Within DFT (r2SCAN), a neutral Si vacancy (site 2 of 6) in SnSi6 (C2/m) (42-atom cell) (remark: doubtful: the moment doesn't fit the electron count, so bands are partly filled on this k-mesh) is found to have a net μ_spin per cell of 0.500 Bohr magnetons and a maximum local spin moment of 0.126 Bohr magnetons.
As substituting for S (site 4 of 5) in ZrMo3S5Te3 (P3m1) (1 in 20) was studied in rVV10 (remark: doubtful), where its net μ_spin per cell equals 0.000 Bohr magnetons.
Within HSE06+D3(BJ), a P dopant on a S site (site 1 of 5) in trigonal W2V2S5Se3 (P3m1) (P doping level: 20%) is found to have a net μ_spin per cell of 1.057 Bohr magnetons and a maximum local spin moment of 1.119 Bohr magnetons.
A neutral vacant N site (site 3 of 5) in monoclinic Ga4Al2N5P (Cm) (supercell of 36 atoms) was studied in DFT-PBEsol (remark: doubtful), where its net μ_spin per cell equals 0.479 Bohr magnetons and its maximum local spin moment equals 0.023 Bohr magnetons.
Within rev-vdW-DF2, a P dopant on a S site in monoclinic lithium gold sulfide (LiAuS2) (C2/m) (P doping level: 12.5%) (remark: doubtful: the moment doesn't fit the electron count, so bands are partly filled on this k-mesh) is found to have a net μ_spin per cell of 0.593 Bohr magnetons and a maximum local spin moment of 0.165 Bohr magnetons.
Neutral Cu on the Mg site (4-fold site) in rhombohedral magnesium cobalt copper oxide (Mg2Co3CuO8) (R3m) (supercell of 28 atoms) was studied in DFT (r2SCAN), where its net μ_spin per cell equals 5 Bohr magnetons and its maximum local spin moment equals 0.579 Bohr magnetons.
A Pt dopant on a S site in beta-sulfuric anhydride (Pt doping level: 12.5%) was studied in r²SCAN+rVV10, where its net μ_spin per cell equals 2 Bohr magnetons and its maximum local spin moment equals 0.559 Bohr magnetons.
A Rh dopant on a Pt site in tetragonal strontium platinum hydride (Sr2PtH4) (I4/mmm) (1 of 5 replaced) was studied in DFT (r2SCAN), where its net μ_spin per cell equals 1 Bohr magnetons.